Calculated properties

- hexagonal LiCa2AgP2 [P-6m2]: DFT (PBEsol) C13 29.83 GPa, C33 78.15 GPa, C44 38.40 GPa, Hill-averaged Poisson ratio 0.230, longitudinal sound velocity vl (polycrystalline) 5.662 km s⁻¹, vt (polycrystal) 3.352 km s⁻¹
- tetragonal In2GaAl2Sb5 [I-4m2]: r2SCAN meta-GGA C13 37.23 GPa, C33 75.15 GPa, C44 34.38 GPa, Hill-averaged Poisson ratio 0.267, empirically estimated Vickers hardness 4.181 GPa, longitudinal sound velocity vl (polycrystalline) 4.147 km s⁻¹
- tetragonal MoAlGe [I4mm]: HSE06 hybrid DFT C13 99.52 GPa, C33 311.9 GPa, C44 163.9 GPa, Hill-averaged Poisson ratio 0.251
- CsRb3S2 [P-4m2]: r2SCAN meta-GGA C13 10.89 GPa, C33 28.85 GPa, C44 5.51 GPa, Hill-averaged Poisson ratio 0.323, longitudinal sound velocity vl (polycrystalline) 2.906 km s⁻¹, vt (polycrystal) 1.487 km s⁻¹
- tetragonal ordered Cd0.5Zn0.5S [P4/mmm]: N12 C13 61.83 GPa, C33 129.7 GPa, C44 42.46 GPa, Hill-averaged Poisson ratio 0.301, longitudinal sound velocity vl (polycrystalline) 4.918 km s⁻¹, vt (polycrystal) 2.622 km s⁻¹
- rhombohedral ordered AlAs0.5Sb0.5 [R3m]: DFT-LDA C13 32.84 GPa, C33 127.8 GPa, C44 31.96 GPa, Hill-averaged Poisson ratio 0.260, empirically estimated Vickers hardness 5.488 GPa, longitudinal sound velocity vl (polycrystalline) 5.215 km s⁻¹
- Ra2SH2 [I4/mmm]: DFT (PBEsol) C13 21.26 GPa, C33 76.99 GPa, C44 11.54 GPa, median photon energy of the optical transitions 5.745 eV, Hill-averaged Poisson ratio 0.310, longitudinal sound velocity vl (polycrystalline) 2.982 km s⁻¹
- tetragonal Li2CuCl3 [I4/mmm]: DFT (PBEsol) C13 34.76 GPa, C33 70.07 GPa, C44 21.14 GPa, Hill-averaged Poisson ratio 0.313, longitudinal sound velocity vl (polycrystalline) 4.754 km s⁻¹, vt (polycrystal) 2.478 km s⁻¹
- tetragonal CaNiN [P4/mmm]: DFT (PBEsol) C13 35.26 GPa, C33 534.2 GPa, C44 30.82 GPa, Hill-averaged Poisson ratio 0.272, longitudinal sound velocity vl (polycrystalline) 6.655 km s⁻¹, vt (polycrystal) 3.724 km s⁻¹
- CdTaNi2 [P4/mmm]: DFT (PBEsol) C13 104.3 GPa, C33 203.5 GPa, C44 57.36 GPa, Hill-averaged Poisson ratio 0.331, longitudinal sound velocity vl (polycrystalline) 4.402 km s⁻¹, vt (polycrystal) 2.215 km s⁻¹
- tetragonal ordered Si0.5Ge0.5 [I-4]: r2SCAN meta-GGA C13 52.55 GPa, C33 148.7 GPa, C44 76.41 GPa, Hill-averaged Poisson ratio 0.200, empirically estimated Vickers hardness 9.572 GPa, longitudinal sound velocity vl (polycrystalline) 6.567 km s⁻¹
- Ba2AgNiSb2 [P-6m2]: DFT (PBEsol) C13 29.63 GPa, C33 65.80 GPa, C44 26.67 GPa, largest on-site spin moment 0.159 μ_B, Hill-averaged Poisson ratio 0.293, longitudinal sound velocity vl (polycrystalline) 3.587 km s⁻¹
- tetragonal NaCdAsO4 [I-4]: DFT (PBEsol) C13 27.01 GPa, C33 41.89 GPa, C44 20.80 GPa, Hill-averaged Poisson ratio 0.316, longitudinal sound velocity vl (polycrystalline) 3.709 km s⁻¹, vt (polycrystal) 1.924 km s⁻¹
- trigonal PdAuBi2 [P-3m1], pressurized to 2 GPa: r2SCAN meta-GGA C13 73.79 GPa, C33 160.2 GPa, C44 27.07 GPa, Hill-averaged Poisson ratio 0.392, longitudinal sound velocity vl (polycrystalline) 3.212 km s⁻¹, vt (polycrystal) 1.356 km s⁻¹
- trigonal Mn3Fe2Ni [P3m1]: r2SCAN meta-GGA C13 32.14 GPa, C33 267.2 GPa, C44 38.06 GPa, largest on-site spin moment 3.742 μ_B, Hill-averaged Poisson ratio 0.331, longitudinal sound velocity vl (polycrystalline) 4.691 km s⁻¹
- tetragonal TaPd2Au [I4/mmm], in the unit cell of TaPd2Cu: HSE06 hybrid DFT C13 272.9 GPa, C33 440.4 GPa, C44 157.8 GPa, Hill-averaged Poisson ratio 0.350, longitudinal sound velocity vl (polycrystalline) 5.272 km s⁻¹, vt (polycrystal) 2.534 km s⁻¹
- rhombohedral NiAlAsSe [R3m]: r2SCAN meta-GGA C13 51.18 GPa, C33 97.09 GPa, C44 9.93 GPa, Hill-averaged Poisson ratio 0.381, longitudinal sound velocity vl (polycrystalline) 4.638 km s⁻¹, vt (polycrystal) 2.037 km s⁻¹
- rhombohedral CsLaIn2Cl6 [R3]: DFT (PBEsol) C13 9.94 GPa, C33 10.30 GPa, C44 4.07 GPa, Hill-averaged Poisson ratio 0.424, longitudinal sound velocity vl (polycrystalline) 2.122 km s⁻¹, vt (polycrystal) 0.771 km s⁻¹
- rhombohedral Pb2SBr2 [R-3m]: rev-vdW-DF2 C13 14.57 GPa, C33 26.85 GPa, C44 10.51 GPa, Hill-averaged Poisson ratio 0.283
- Zr2C [P-3m1]: DFT (PBEsol) C13 49.05 GPa, C33 213.0 GPa, C44 19.98 GPa, Hill-averaged Poisson ratio 0.306
- tetragonal CoPtNi2Ag4 [I4mm]: DFT (PBEsol) C13 140.0 GPa, C33 199.3 GPa, C44 75.02 GPa, largest on-site spin moment 1.860 μ_B, Hill-averaged Poisson ratio 0.361, longitudinal sound velocity vl (polycrystalline) 4.450 km s⁻¹
- V2Al [I4/mmm]: SOGGA C13 104.0 GPa, C33 253.3 GPa, C44 127.9 GPa, Hill-averaged Poisson ratio 0.245, longitudinal sound velocity vl (polycrystalline) 7.566 km s⁻¹, vt (polycrystal) 4.400 km s⁻¹
- trigonal Ca3SeTe2 [P-3m1]: HSE06 hybrid DFT C13 27.72 GPa, C33 72.55 GPa, C44 33.66 GPa, Hill-averaged Poisson ratio 0.231, longitudinal sound velocity vl (polycrystalline) 4.385 km s⁻¹, vt (polycrystal) 2.595 km s⁻¹
- tetragonal TiNi2Pd [P4/mmm]: r2SCAN meta-GGA C13 162.6 GPa, C33 293.1 GPa, C44 131.4 GPa, Hill-averaged Poisson ratio 0.292, longitudinal sound velocity vl (polycrystalline) 6.148 km s⁻¹, vt (polycrystal) 3.330 km s⁻¹